Calculated properties

According to PBEsol, ordered NaTaSe1.5S0.5 in P3m1 (+2% biaxial strain in the (0001) plane) has an average volume per atom of 20 Å3/atom.

According to PBEsol, ordered Hf0.5Zr0.5Ni2 in P-3m1 has an average volume per atom of 13 Å3/atom.

According to LDA, Ca2ZnO3 in P-3m1 has an average volume per atom of 12 Å3/atom.

At the r2SCAN level, Hf4Ru5Ga in P4/mmm shows an average volume per atom of 16 Å3/atom.